DFT-PBEsol run on copper(I) chromite in P6₃/mmc, hexagonal, ↑↓↑↓ spin order finished: average distance from each atom to its closest neighbor = 1.870 Å
DFT-r2SCAN run on ordered GaAs₀.₄Sb₀.₆ in R-3m, rhombohedral, cell parameters taken from In₅As₂Sb₃ finished: average distance from each atom to its closest neighbor = 2.749 Å, mean distance between the gallium site and the 6 closest atoms = 3.002 Å